Computed values

Task: estimate the r2SCAN+rVV10 result for Sr5Bi3 (P6_3/mcm).
Answer: wavenumber shift per unit pressure of the highest-lying mode 5.8 cm-1/GPa, −∂ln ν/∂ln V for the topmost phonon mode 1.10, min. Grüneisen γ (modes ≥ 50 cm-1) 0.5 and incompressibility 30 GPa

Task: estimate the r2SCAN + SOC result for holes in CuGaSiSe4 (I-4).
Answer: thermopower S with 1e+18 carriers/cm³ at 600 K 779 μV/K, thermopower S with 1e+19 carriers/cm³ at 600 K 581 μV/K, thermopower S with 1e+20 carriers/cm³ at 600 K 385 μV/K and thermopower S with 1e+21 carriers/cm³ at 600 K 197 μV/K

Task: estimate the r2SCAN+U result for perovskite KVF3 (remark: has imaginary modes).
Answer: maximum imaginary frequency in the phonon spectrum (given as negative) -34 1/cm, highest phonon frequency ω_max 563 1/cm and highest zone-center longitudinal optical phonon frequency 563 1/cm

Task: estimate the HSE06 + SOC result for holes in Sr3SbBO3 (P6_3/mmc).
Answer: peak thermoelectric power factor per relaxation time at 300 K 12 ×10¹⁰ W/(m K² s), peak thermoelectric power factor per relaxation time at 600 K 26 ×10¹⁰ W/(m K² s) and peak thermoelectric power factor per relaxation time at 900 K 35 ×10¹⁰ W/(m K² s)

Q: What does r2SCAN give for SrPt(BO3)2 (R-3)?
A: The rms displacement of O along c at 298 K is 0.102 Å and the O RMS displacement ⊥ c at 298 K is 0.079 Å.

Task: estimate the r2SCAN+rVV10 result for Rb2S3 (Cmc2_1).
Answer: average frequency weighted by the Rb partial VDOS 76 1/cm and average frequency weighted by the S partial VDOS 208 1/cm

Task: estimate the r2SCAN result for SrSc2O4 (Cmcm) (at 600 K).
Answer: phonon frequency below which 50% of the heat is carried for a grain size of 100 nm 112 1/cm and phonon frequency below which 90% of the heat is carried for a grain size of 100 nm 314 1/cm

Task: estimate the r2SCAN result for Al4SnO7 (Pmn2_1).
Answer: refractive index for polarisation parallel to the a-axis 1.761, refractive index nb (E ∥ b) 1.758 and refractive index nc (E ∥ c) 1.713

Q: What does r2SCAN + SOC give for electrons in 3R-Lu2CCl2 (remark: The undoped crystal's own electrons and holes change the coefficient by 10 μV/K or more up to 10¹⁸ per cm³ at 900 K, and the second set's often at heavier doping and lower temperature too. Those values hang on the gap, and on giving electrons and holes the same relaxation time. r2SCAN usually makes a gap too narrow. HSE06 gives these bands a gap of 1.68 eV)?
A: The thermopower S with 1e+18 carriers/cm³ at 600 K is -665 μV/K, the thermopower S with 1e+19 carriers/cm³ at 600 K is -467 μV/K, the thermopower S with 1e+20 carriers/cm³ at 600 K is -269 μV/K and the thermopower S with 1e+21 carriers/cm³ at 600 K is -82 μV/K.

Q: What does r2SCAN + SOC give for electrons in ordered MgTe0.25Se0.75 (R3m)?
A: The thermopower S with 1e+18 carriers/cm³ at 600 K is -390 μV/K, the thermopower S with 1e+19 carriers/cm³ at 600 K is -201 μV/K and the thermopower S with 1e+20 carriers/cm³ at 600 K is -67 μV/K.

Q: What does r2SCAN give for YMn2Ge2 (I4/mmm)?
A: The sum of the 0 K compliance matrix elements S11 and S12 is 6.02 1/TPa, the compliance coefficient S13 (0 K) is -1.95 1/TPa and the compliance coefficient S33 (0 K) is 7.82 1/TPa.

Task: estimate the r2SCAN+rVV10 result for Cs2CeI4Br2 (C2/m).
Answer: dNN(Ce–Br) 2.76 Å, dNN(Ce–I) 3.02 Å and dNN(Cs–Br) 3.71 Å

Task: estimate the HSE06 + SOC result for electrons in LaAg3Se3 (R-3).
Answer: thermopower S with 1e+18 carriers/cm³ at 300 K -287 μV/K, thermopower S with 1e+19 carriers/cm³ at 300 K -117 μV/K and thermopower S with 1e+20 carriers/cm³ at 300 K -32 μV/K

Q: What does HSE06 give for electrons in Tb2O2Te (I4/mmm)?
A: The peak thermoelectric power factor per relaxation time at 300 K is 11 ×10¹⁰ W/(m K² s), the peak thermoelectric power factor per relaxation time at 600 K is 22 ×10¹⁰ W/(m K² s) and the peak thermoelectric power factor per relaxation time at 900 K is 33 ×10¹⁰ W/(m K² s).

Task: estimate the HSE06 + SOC result for holes in MgGaAlTe4 (I-4).
Answer: thermopower S with 1e+18 carriers/cm³ at 300 K 506 μV/K, thermopower S with 1e+19 carriers/cm³ at 300 K 315 μV/K, thermopower S with 1e+20 carriers/cm³ at 300 K 150 μV/K and thermopower S with 1e+21 carriers/cm³ at 300 K 46 μV/K

Task: estimate the r2SCAN and HSE06 result for Gd3ScO6 (Cmc2_1).
Answer: maximum thickness-shear electromechanical coupling coefficient k² 2.7 %, maximum e31,f 0.58 C/m² and highest piezoelectric harvester figure of merit 2.4 GPa

Task: estimate the r2SCAN and r2SCAN+rVV10 result for Mg3AsP (P2_1/m).
Answer: highest infrared-active longitudinal optical mode frequency 447 1/cm

Task: estimate the r2SCAN + SOC result for electrons in Y2Ti2O5S2 (I4/mmm) (remark: The undoped crystal's own electrons and holes change the coefficient by 10 μV/K or more up to 10¹⁸ per cm³ at 900 K, and the second set's often at heavier doping and lower temperature too. Those values hang on the gap, and on giving electrons and holes the same relaxation time. r2SCAN usually makes a gap too narrow. HSE06 gives these bands a gap of 1.91 eV).
Answer: thermopower S with 1e+18 carriers/cm³ at 600 K -635 μV/K, thermopower S with 1e+19 carriers/cm³ at 600 K -437 μV/K, thermopower S with 1e+20 carriers/cm³ at 600 K -240 μV/K and thermopower S with 1e+21 carriers/cm³ at 600 K -63 μV/K

Q: What does r2SCAN + SOC give for electrons in ordered Cd0.2Zn0.8Se (R3m)?
A: The peak thermoelectric power factor per relaxation time at 300 K is 1.4 ×10¹⁰ W/(m K² s), the peak thermoelectric power factor per relaxation time at 600 K is 3.7 ×10¹⁰ W/(m K² s) and the peak thermoelectric power factor per relaxation time at 900 K is 6.7 ×10¹⁰ W/(m K² s).

Q: What does HSE06 + SOC give for holes in marcasite-type FeP2 (Pnnm)?
A: The peak thermoelectric power factor per relaxation time at 300 K is 30 ×10¹⁰ W/(m K² s), the peak thermoelectric power factor per relaxation time at 600 K is 79 ×10¹⁰ W/(m K² s) and the peak thermoelectric power factor per relaxation time at 900 K is 120 ×10¹⁰ W/(m K² s).

Q: What does r2SCAN+U give for CoSb2O4 (P4_2/m) (at 600 K)?
A: The lattice thermal conductivity is 1.4 W/m-K, the kL (no isotope scattering) is 1.4 W/m-K, the κL at 100 nm grain size is 1.3 W/m-K, the lattice thermal diffusivity (D_lat) is 0.55 mm²/s, the heat capacity at constant volume (Cv) is 2.50 MJ/(m³ K) and the Cv-weighted anharmonic phonon linewidth as % of frequency is 6.2.

Q: What does r2SCAN give for antifluorite Mg2C (at 300 K)?
A: The lattice thermal conductivity is 31 W/m-K, the kL (no isotope scattering) is 33 W/m-K, the κL at 100 nm grain size is 22 W/m-K, the lattice thermal diffusivity (D_lat) is 12 mm²/s, the heat capacity at constant volume (Cv) is 2.46 MJ/(m³ K) and the Cv-weighted anharmonic phonon linewidth as % of frequency is 2.7.

Task: estimate the r2SCAN result for Cu5Si (P-62m).
Answer: phonon energy ħω below which 50% of the resistivity ρ(77 K) arises 15 meV

Task: estimate the r2SCAN+rVV10 result for AuSe2O5 (C2/c).
Answer: heat capacity per unit mass at constant volume and 298 K 0.357 J/g·K

Q: What does r2SCAN+U give for BaMoF6 (P-1)?
A: The rms displacement u_rms of F along [100] at T = 298 K is 0.124 Å, the rms displacement of F along the b axis at 298 K is 0.129 Å and the rms displacement of F along c at 298 K is 0.129 Å.

Task: estimate the r2SCAN+U and HSE06 result for MgZnNiTi3O9 (P3) (remark: signs depend on the cell's orientation).
Answer: piezoelectric polarisation per unit strain, e11 -0.13 C/m², piezoelectric polarisation per unit strain, e14 -0.02 C/m², piezoelectric polarisation per unit strain, e15 -0.10 C/m², piezoelectric polarisation per unit strain, e22 -0.01 C/m², piezoelectric polarisation per unit strain, e31 -0.13 C/m² and piezoelectric polarisation per unit strain, e33 0.04 C/m²

Task: estimate the r2SCAN result for Ba5(BO3)3(CN) (C2221).
Answer: average frequency weighted by the Ba partial VDOS 101 1/cm, average frequency weighted by the B partial VDOS 880 1/cm, average frequency weighted by the C partial VDOS 544 1/cm, average frequency weighted by the O partial VDOS 425 1/cm and average frequency weighted by the N partial VDOS 444 1/cm

Task: estimate the PBEsol + SOC result for LuZnSn2 (P4/nmm).
Answer: energy of the highest-frequency phonon mode 22 meV

Task: estimate the r2SCAN+U result for ZrWO4 (I41/amd) (at 600 K).
Answer: cubic-to-harmonic force ratio in percent at classical thermal displacements 18, four-phonon scattering as a percentage of all scattering of heat-carrying phonons 7 and percent of lattice heat conduction due to interband phonon tunneling 17

Task: estimate the r2SCAN+rVV10 result for Ba2ThS6 (P4_2/nmc).
Answer: vibrational free energy F_vib at T = 50 K 31 meV atom⁻¹, vibrational free energy F_vib at T = 100 K 27 meV atom⁻¹, vibrational free energy F_vib at T = 200 K 5 meV atom⁻¹, vibrational free energy F_vib at T = 298 K -26 meV atom⁻¹, vibrational free energy F_vib at T = 600 K -166 meV atom⁻¹ and vibrational free energy F_vib at T = 1000 K -411 meV atom⁻¹

Q: What does r2SCAN + SOC give for electrons in CuBSeS (Cc)?
A: The thermopower S with 1e+18 carriers/cm³ at 300 K is -393 μV/K, the thermopower S with 1e+19 carriers/cm³ at 300 K is -203 μV/K, the thermopower S with 1e+20 carriers/cm³ at 300 K is -65 μV/K and the thermopower S with 1e+21 carriers/cm³ at 300 K is -40 μV/K.

Task: estimate the r2SCAN+rVV10 result for Sr4GeTe5 (I4).
Answer: vibrational free energy F_vib at T = 50 K 16 meV atom⁻¹, vibrational free energy F_vib at T = 100 K 8 meV atom⁻¹, vibrational free energy F_vib at T = 200 K -23 meV atom⁻¹, vibrational free energy F_vib at T = 298 K -66 meV atom⁻¹, vibrational free energy F_vib at T = 600 K -242 meV atom⁻¹ and vibrational free energy F_vib at T = 1000 K -536 meV atom⁻¹